PBEsol predicts that a neutral missing O atom (6-fold site) in antiferrodistortive TiSrO3 (40-atom cell, from the pure elements) has a defect formation energy of 5.32 eV.

PBEsol predicts that a neutral Ge-on-Si antisite (site 3 of 5) in Ge3Si5 in P3m1, trigonal (32-atom cell, Si-rich) has a defect formation energy of -0.10 eV.